TaMo (C2/m) was studied in r²SCAN, where its resistivity at 300 K equals 8 μΩ cm.